Calculations on the etch step (*O)3Si(SH) + HF(g) + H2O(g) → (*O)2SiF(SH) + *OH + H2O(g) (HF breaking the Si-O back bond, with H2O as the proton's relay) on α-cristobalite SiO$_2$(101) surface with 4.9 single silanols/nm² (1.63 nm² cell) with HSE06-D3(BJ)//r²SCAN+rVV10 (remark: not checked against measurements; a better way to the gas may need less) yield an E$_{des}$ of the gaseous product of 0.50 eV.